DFT results

formula  system  functional  remark  result
α-cristobalite SiO2(101) with 4.9 single silanols per nm²  reaction O-H* + SiH3(NiPr2) → O-SiH2(NiPr2)* + H2 (first ligand exchange), 1.63 nm² cell  r2SCAN+rVV10  -  H-H distance at the transition state (a bond that the reaction forms) 1.05 Å; Si-O distance at the transition state (a bond that the reaction forms) 1.91 Å; O-H distance at the transition state (a bond that the reaction breaks) 1.19 Å; Si-H distance at the transition state (a bond that the reaction breaks) 1.66 Å; lower bound on the transition state's imaginary frequency 1177 cm-1
Ru(0001) (clean surface)  Br atom (bonded to Hf, and to Ru of the surface; one of 2 alike) of intact adsorbed HfBr4, coverage 0.99 per nm²  r2SCAN on r2SCAN+rVV10 geometries  -  Bader charge of Br (ground state) -0.56 e; Bader charge of Br (with the core hole, counting its charge) -0.01 e; adsorbate's gain of Bader electrons with the core hole (which overstates the charge transfer) 0.66; range of the initial-state Br 3d5/2 shifts over the like atoms (highest less lowest) 0.07 eV
o-phase Hf0.5Zr0.5O2(100) on an amorphous Al2O3 layer  Al atom (bonded to 4 O at 1.76 to 1.83 Å; 3.3 Å from the defect's centre; 3.8 Å into the amorphous Al2O3 from the interface) at interstitial H (charge +1; 1.5 Å into the amorphous Al2O3 from the interface) in a stack  HSE06 ΔSCF  atoms' shifts narrowly missed their lab check; one small model of the interface; the alloy is an ordered stand-in; the frozen core made Al's shifts 12% off in test molecules  core-level Al 2p binding-energy shift (relative to the same atom without the defect) 0.22 eV
a-InGaZnO4 (cooling rate 3 K/ps)  O atom (bonded to 1 Ga and 3 Zn; 3.48 Å from the defect) at an O vacancy holding one H (charge +1; as H on metal; the missing O was bonded to 3 In and 1 Zn; nearest metals Zn at 2.0 Å, In at 2.0 Å, In at 2.7 Å, In at 3.1 Å and Ga at 3.3 Å)  r²SCAN  such values missed their lab check; a learned potential made the glass  quadrupole coupling C_Q of ¹⁷O 3.22 MHz; field-gradient asymmetry η 0.62